Within r²SCAN+rVV10, the (301) surface of PbSe2 (I4/mcm) is found to have a surface energy per unit area of 0.48 J m⁻². Cd6InSb4I3 (R3) (temperature: 300) was studied in Boltzmann equation in PET-OMAD, on a structure that the potential relaxed and DFT didn't, where its κ_C/(κ_P + κ_C) at 300 K (phonon BTE, ML potential) equals 16.54 %, its Γ_4ph/Γ_total of heat-carrying modes (300 K, BTE, ML potential) equals 27.9 %, its phonon mean free path at 50% cumulative lattice thermal conductivity at 300 K (BTE, machine-learning potential) equals 46.9 nm, its lattice contribution to the a-axis thermal conductivity at 300 K (MLFF + BTE) equals 0.77 W/m-K, its MLIP-BTE κ_l ∥ b at 300 K equals 0.77 W/m-K and its lattice thermal conductivity κ_L in the c direction at 300 K from the phonon BTE with a machine learning interatomic potential equals 0.73 W/m-K.